We ran r²SCAN+rVV10 on Sb10Se3 [R-3m, No. 166] and found that its formation energy is -0.09 eV atom⁻¹.

We ran r²SCAN on Ge(TeO3)2 [P21/c] and found that its formation energy is -1.32 eV atom⁻¹.

We ran r²SCAN on In2La6C [Fm-3m, No. 225] and found that its formation energy is -0.46 eV atom⁻¹.

When InO [I4/mmm, No. 139] is calculated with r²SCAN, the formation energy is -1.55 eV atom⁻¹.